DFT results

Y3Ir8Cu in R3m, rhombohedral by r2SCAN meta-GGA => D(E_F) with spin-orbit interaction 0.89 per eV per atom, E_coh (SOC) 6.19 eV/atom
KLi2BO3 in Pnma, orthorhombic by r2SCAN meta-GGA => number of electrons in occupied 3p states per K atom 6.0, barycentre of the filled part of the K 3p band referenced to the valence band edge E_v -12.26 eV, number of electrons in occupied 2p states per B atom 1.1, barycentre of the filled part of the B 2p band referenced to the valence band edge E_v -3.69 eV, number of electrons in occupied 2p states per O atom 5.2, barycentre of the filled part of the O 2p band referenced to the valence band edge E_v -2.06 eV
AcCo4O8 in C2/m, monoclinic by r2SCAN+U => average QTAIM charge of Co 1.53 e, average QTAIM charge of Ac 2.41 e, average QTAIM charge of O -1.07 e
CrMnNiGa in F-43m by r2SCAN meta-GGA => net magnetization 0.39 μB per atom
CaCu2Ga5 in Immm by r2SCAN meta-GGA => modulus of rigidity (G) 42.1 GPa, Young's modulus of elasticity 107 GPa, ν 0.27, D_calc 6.29 g cm⁻³, bulk modulus of elasticity 76.5 GPa, universal anisotropic index 0.19
YCu2Zn10 in Fmmm, orthorhombic by r2SCAN meta-GGA => real part of the dielectric constant at a wavelength of 633 nm -6.4, ε″(633 nm) 22
Sr4BiSbBr2 in P2/m, monoclinic by r2SCAN + SOC => SOC-corrected r2SCAN band gap 0.81 eV
Mg2Pt2Zn3 in C2/m, monoclinic by r2SCAN meta-GGA => ħω_p 6.65 eV, Fermi-surface rms average of v_F 8.97 ×10⁵ m/s, bulk resistivity × electron mean free path 10.5 ×10⁻¹⁶ Ω m², lowest plasma frequency ω_p 5.63 eV, maximum plasma frequency 7.15 eV, product of bulk resistivity and mean free path (ρ_0λ) along the optimal axis 9.38 ×10⁻¹⁶ Ω m²
PdAuZn5 in P4/mmm, tetragonal by r2SCAN meta-GGA => principal component of the electric field gradient at the palladium site -0.46 ×10²¹ V/m², asymmetry parameter of the electric field gradient at Pd 0.00, magnitude of the Pd quadrupole coupling constant 7.28 MHz, highest nuclear quadrupole resonance frequency of palladium 2.18 MHz
Au2In3 in P63/mmc by r2SCAN meta-GGA => spectral extent of optical hyperbolicity 0.00 eV, average imaginary part of the interband relative permittivity (800–2500 nm) 49
La8Pd5Pt in I-4, tetragonal by r2SCAN meta-GGA => La 5d projected DOS at the Fermi level (states/eV per La atom) 1.26, La 4f projected DOS at the Fermi level (states/eV per La atom) 0.16, Pd 4d projected DOS at the Fermi level (states/eV per Pd atom) 0.15, Pt 5d projected DOS at the Fermi level (states/eV per Pt atom) 0.14
MgIr4Zn2Sn in P4/mmm, tetragonal by r2SCAN meta-GGA => Ir 5d projected DOS at the Fermi level (states/eV per Ir atom) 0.31, Zn 3d projected DOS at the Fermi level (states/eV per Zn atom) 0.014, Sn 5s projected DOS at the Fermi level (states/eV per Sn atom) 0.020, Sn 5p projected DOS at the Fermi level (states/eV per Sn atom) 0.14
CsPu2O8 in P1, triclinic by r2SCAN shifted to the HSE06 gap => theoretical absorption threshold measured from the band-gap energy 0.00 eV, direct-transition absorption onset at α = 10 × 10⁴ cm⁻¹ 2.36 eV, α_direct at λ = 589 nm 0.00 per μm, maximum theoretical PV efficiency for a 0.5-micrometer-thick absorber (direct absorption only) 14.6 %
Eu2VSbO7 in Ima2, orthorhombic by r2SCAN meta-GGA => number of electrons in occupied 5d states per Eu atom 1.0, occupied Eu 5d band center relative to the Fermi level -4.66 eV, number of electrons in occupied 4f states per Eu atom 6.5, occupied Eu 4f band center relative to the Fermi level -0.95 eV, number of electrons in occupied 3d states per V atom 3.0, occupied V 3d band center relative to the Fermi level -3.78 eV
Mg5CuIn4 in P4/mmm, tetragonal by r2SCAN meta-GGA => ħω_p 8.25 eV, Fermi-surface rms average of v_F 12.5 ×10⁵ m/s, bulk resistivity × electron mean free path 9.54 ×10⁻¹⁶ Ω m², lowest plasma frequency ω_p 7.40 eV, maximum plasma frequency 8.65 eV, product of bulk resistivity and mean free path (ρ_0λ) along the optimal axis 8.90 ×10⁻¹⁶ Ω m²
Cs2CuAl3F12 in R-3m by HSE06 hybrid DFT => theoretical E_gap 3.80 eV